DFT results

CaAl2O4 in P21/m; a photodiode's simulation (drift-diffusion, with HSE06's gap and AMSET on r2SCAN's bands) (remark: for evenly absorbed light, since the calculation absorbs none); photodiode 3 dB bandwidth 2.79 GHz; saturation photocurrent per unit area 660.8 A/cm²
beta-calcium metasilicate in P1̄; a photodiode's simulation (drift-diffusion, with HSE06's gap and AMSET on r2SCAN's bands) (remark: for evenly absorbed light, since the calculation absorbs none); photodiode 3 dB bandwidth 0.16 GHz; saturation photocurrent per unit area 29.5 A/cm²
Mg₂In₂Se₅ in P3̄m1, wavelength: 670, thickness: 2000, diameter: 20, bias: 3, gap: HSE06, bands: semilocal, shift: 0.38; a photodiode's simulation (drift-diffusion from r2SCAN+rVV10 and HSE06, with an input set by hand) (remark: with an input set by hand); photodiode 3 dB bandwidth 0.99 GHz; quantum efficiency at a wavelength of 670 nm 68 %; efficiency-bandwidth product 0.67 GHz; saturation photocurrent per unit area 225.0 A/cm²
monoclinic lithium stannate, wavelength: 193, thickness: 2000, diameter: 50, bias: 3, gap: HSE06, bands: semilocal, hole mobility: 1, permittivity: 7.5, shift: 1; a photodiode's simulation (drift-diffusion from r2SCAN and HSE06, with an input set by hand) (remark: with an input set by hand); photodiode 3 dB bandwidth 3.39 GHz; quantum efficiency at a wavelength of 193 nm 99 %; efficiency-bandwidth product 3.37 GHz; saturation photocurrent per unit area 137.0 A/cm²
AgCuInGaTe4 in I-4; a photodiode's simulation (drift-diffusion, with HSE06's gap and AMSET on r2SCAN's bands); photodiode 3 dB bandwidth 10.14 GHz; efficiency-bandwidth product 10.14 GHz; saturation photocurrent per unit area 1326.3 A/cm²; quantum efficiency at a wavelength of 355 nm 100 %
Te2O5 in P21; a photodiode's simulation (drift-diffusion, with HSE06's gap and AMSET on r2SCAN's bands); photodiode 3 dB bandwidth 0.90 GHz; efficiency-bandwidth product 0.90 GHz; saturation photocurrent per unit area 86.8 A/cm²; quantum efficiency at a wavelength of 193 nm 100 %
BiRhS in P213; a photodiode's simulation (drift-diffusion, with HSE06's gap and carriers and r2SCAN+rVV10's spectrum); photodiode 3 dB bandwidth 10.87 GHz; efficiency-bandwidth product 10.87 GHz; saturation photocurrent per unit area 1630.8 A/cm²; quantum efficiency at a wavelength of 850 nm 100 %
BaPdS₂ in Cmcm, wavelength: 430, thickness: 400, diameter: 20, bias: 0.8, gap: G0W0, bands: semilocal; a photodiode's simulation (drift-diffusion, with G0W0's gap and AMSET on r2SCAN+U's bands); photodiode 3 dB bandwidth 5.32 GHz; quantum efficiency at a wavelength of 430 nm 100 %; efficiency-bandwidth product 5.32 GHz; saturation photocurrent per unit area 988.4 A/cm²
BaZn₂As₂ in Pnma; a photodiode's simulation (drift-diffusion, with HSE06's gap and AMSET on r2SCAN's bands); photodiode 3 dB bandwidth 3.47 GHz; efficiency-bandwidth product 3.47 GHz; saturation photocurrent per unit area 330.0 A/cm²; quantum efficiency at a wavelength of 355 nm 100 %
PbFCl-type neodymium oxychloride; a photodiode's simulation (drift-diffusion, with HSE06's gap and AMSET on r2SCAN's bands); photodiode 3 dB bandwidth 0.25 GHz; efficiency-bandwidth product 0.00 GHz; saturation photocurrent per unit area 88.8 A/cm²; quantum efficiency at a wavelength of 193 nm 2 %
Ag₂ZnSiS₄ in Pc; a photodiode's simulation (drift-diffusion, with HSE06's gap and AMSET on r2SCAN's bands); photodiode 3 dB bandwidth 7.89 GHz; efficiency-bandwidth product 7.89 GHz; saturation photocurrent per unit area 352.4 A/cm²; quantum efficiency at a wavelength of 193 nm 100 %
γ-magnesium orthogermanate; a photodiode's simulation (drift-diffusion, with HSE06's gap and AMSET on r2SCAN's bands); photodiode 3 dB bandwidth 23.95 GHz; efficiency-bandwidth product 23.95 GHz; saturation photocurrent per unit area 2721.4 A/cm²; quantum efficiency at a wavelength of 193 nm 100 %
Bi₃SbS₆ in P2₁/m; a photodiode's simulation (drift-diffusion, with HSE06's gap and AMSET on r2SCAN's bands); photodiode 3 dB bandwidth 1.40 GHz; efficiency-bandwidth product 1.40 GHz; saturation photocurrent per unit area 293.9 A/cm²; quantum efficiency at a wavelength of 355 nm 100 %
Mg₅CdS₆ in C2/m; a photodiode's simulation (drift-diffusion, with HSE06's gap and AMSET on r2SCAN's bands); photodiode 3 dB bandwidth 2.94 GHz; efficiency-bandwidth product 0.03 GHz; saturation photocurrent per unit area 622.3 A/cm²; quantum efficiency at a wavelength of 355 nm 1 %
rock-salt thallium(I) iodide; a photodiode's simulation (drift-diffusion, with HSE06's gap and AMSET on r2SCAN's bands); photodiode 3 dB bandwidth 1.40 GHz; efficiency-bandwidth product 1.40 GHz; saturation photocurrent per unit area 98.4 A/cm²; quantum efficiency at a wavelength of 193 nm 100 %
lithium borocarbide in P6₃/mmc; a photodiode's simulation (drift-diffusion, with HSE06's gap and carriers and r2SCAN+rVV10's spectrum) (remark: for evenly absorbed light, since the calculation absorbs none); photodiode 3 dB bandwidth 47.72 GHz; saturation photocurrent per unit area 18716.3 A/cm²
ScAlO3 in P63cm, wavelength: 193, thickness: 2000, diameter: 50, bias: 3, gap: HSE06, bands: semilocal; a photodiode's simulation (drift-diffusion, with HSE06's gap and AMSET on r2SCAN's bands); photodiode 3 dB bandwidth 1.46 GHz; quantum efficiency at a wavelength of 193 nm 80 %; efficiency-bandwidth product 1.16 GHz; saturation photocurrent per unit area 551.2 A/cm²
HfGe₂O₆ in C2/c; a photodiode's simulation (drift-diffusion, with HSE06's gap and AMSET on r2SCAN's bands); photodiode 3 dB bandwidth 3.33 GHz; efficiency-bandwidth product 3.33 GHz; saturation photocurrent per unit area 344.5 A/cm²; quantum efficiency at a wavelength of 193 nm 100 %
cristobalite-like germanium diselenide in I4̄2d, wavelength: 980, thickness: 1500, diameter: 30, bias: 3, gap: HSE06, bands: hse06; a photodiode's simulation (drift-diffusion, with HSE06's gap and carriers and r2SCAN+rVV10's spectrum) (remark: for evenly absorbed light, since the calculation absorbs none); photodiode 3 dB bandwidth 3.74 GHz; saturation photocurrent per unit area 826.2 A/cm²
MgB₉N in R3̄m; a photodiode's simulation (drift-diffusion, with HSE06's gap and AMSET on r2SCAN's bands) (remark: for evenly absorbed light, since the calculation absorbs none); photodiode 3 dB bandwidth 9.15 GHz; saturation photocurrent per unit area 3778.5 A/cm²
ZnAlSbTe in R3m; a photodiode's simulation (drift-diffusion, with HSE06's gap and AMSET on r2SCAN's bands); photodiode 3 dB bandwidth 10.82 GHz; efficiency-bandwidth product 10.82 GHz; saturation photocurrent per unit area 992.5 A/cm²; quantum efficiency at a wavelength of 355 nm 100 %
In₂Te₂S in Imm2; a photodiode's simulation (drift-diffusion, with HSE06's gap and AMSET on r2SCAN's bands); photodiode 3 dB bandwidth 32.66 GHz; efficiency-bandwidth product 32.664 GHz; saturation photocurrent per unit area 4671.1 A/cm²; quantum efficiency at a wavelength of 405 nm 100 %
α-aluminum oxide in R3̄c, wavelength: 193, thickness: 2000, diameter: 80, bias: 5, gap: HSE06, bands: semilocal, hole mobility: 3; a photodiode's simulation (drift-diffusion from r2SCAN and HSE06, with an input set by hand) (remark: for evenly absorbed light, since the calculation absorbs none); photodiode 3 dB bandwidth 0.55 GHz; saturation photocurrent per unit area 181.9 A/cm²
silicon diselenide in P2₁/c; a photodiode's simulation (drift-diffusion, with HSE06's gap and AMSET on r2SCAN's bands); photodiode 3 dB bandwidth 7.00 GHz; efficiency-bandwidth product 7.00 GHz; saturation photocurrent per unit area 405.4 A/cm²; quantum efficiency at a wavelength of 213 nm 100 %
yttrium indium oxide in P6₃cm; a photodiode's simulation (drift-diffusion, with HSE06's gap and AMSET on r2SCAN's bands); photodiode 3 dB bandwidth 6.16 GHz; efficiency-bandwidth product 6.16 GHz; saturation photocurrent per unit area 518.8 A/cm²; quantum efficiency at a wavelength of 193 nm 100 %
InSb3Se6 in P21/m; a photodiode's simulation (drift-diffusion, with HSE06's gap and carriers and r2SCAN+rVV10's spectrum); photodiode 3 dB bandwidth 4.57 GHz; efficiency-bandwidth product 3.80 GHz; saturation photocurrent per unit area 1165.0 A/cm²; quantum efficiency at a wavelength of 980 nm 83 %
Li2AgPS4 in Pmn21; a photodiode's simulation (drift-diffusion, with HSE06's gap and AMSET on r2SCAN's bands); photodiode 3 dB bandwidth 0.93 GHz; efficiency-bandwidth product 0.93 GHz; saturation photocurrent per unit area 39.6 A/cm²; quantum efficiency at a wavelength of 193 nm 100 %
Ge₄SiSe₆ in Cc, wavelength: 430, thickness: 500, diameter: 20, bias: 1.2, gap: HSE06, bands: hse06; a photodiode's simulation (drift-diffusion, with HSE06's gap and carriers and r2SCAN+rVV10's spectrum); photodiode 3 dB bandwidth 4.78 GHz; quantum efficiency at a wavelength of 430 nm 100 %; efficiency-bandwidth product 4.78 GHz; saturation photocurrent per unit area 760.7 A/cm²
chalcopyrite magnesium silicon phosphide in I4̄2d; a photodiode's simulation (drift-diffusion, with HSE06's gap and AMSET on r2SCAN's bands); photodiode 3 dB bandwidth 20.92 GHz; efficiency-bandwidth product 20.92 GHz; saturation photocurrent per unit area 1702.7 A/cm²; quantum efficiency at a wavelength of 213 nm 100 %
Ba₂PbO₃ in P2₁/c, wavelength: 355, thickness: 2000, diameter: 50, bias: 3, gap: HSE06, bands: semilocal, electron mobility: 6, hole mobility: 1; a photodiode's simulation (drift-diffusion from r2SCAN and HSE06, with an input set by hand) (remark: with an input set by hand); photodiode 3 dB bandwidth 0.14 GHz; quantum efficiency at a wavelength of 355 nm 76 %; efficiency-bandwidth product 0.11 GHz; saturation photocurrent per unit area 71.8 A/cm²
Zr3SiO8 in I-42m; a photodiode's simulation (drift-diffusion, with HSE06's gap and AMSET on r2SCAN's bands); photodiode 3 dB bandwidth 1.43 GHz; efficiency-bandwidth product 1.43 GHz; saturation photocurrent per unit area 459.7 A/cm²; quantum efficiency at a wavelength of 193 nm 100 %
KSb₂Se₄ in P1̄, wavelength: 780, thickness: 2500, diameter: 30, bias: 5, gap: HSE06, bands: semilocal, hole mobility: 5, permittivity: 16; a photodiode's simulation (drift-diffusion from r2SCAN+rVV10 and HSE06, with an input set by hand) (remark: with an input set by hand; for evenly absorbed light, since the calculation absorbs none); photodiode 3 dB bandwidth 0.33 GHz; saturation photocurrent per unit area 89.4 A/cm²